{"formula": "the second intermediate in the aqueous cleavage of the Si-Si bond of SiF3-SiH2OH (a cluster model of silicon) by OH⁻", "case": "3 further explicit waters, etchant at 1 mol/L, associative path; at this point: with the bond broken and a new group on the center", "xc": "ωB97M-V/SMD//B3LYP-D4", "intrinsic atomic orbital (IAO) charge on the Si center [e]": 2.00, "IAO atomic charge on the departing Si atom [e]": 0.14}
{"formula": "the fourth transition state in the aqueous cleavage of the Si-Si bond of SiF3-SiF3 (a cluster model of silicon) by F⁻", "case": "3 further explicit waters, etchant at 1 mol/L, associative path; at this point: H transfer", "xc": "ωB97M-V/SMD//B3LYP-D4", "intrinsic atomic orbital (IAO) charge on the Si center [e]": 2.07, "IAO atomic charge on the departing Si atom [e]": 1.09}